SiGe₂S₆ in C2 by DFT (PBE) (remark: doubtful: it includes the strain energy of another functional's geometry) → energy of mixing from SiS2 and GeS2 in the P3221 structure -2.620 meV/atom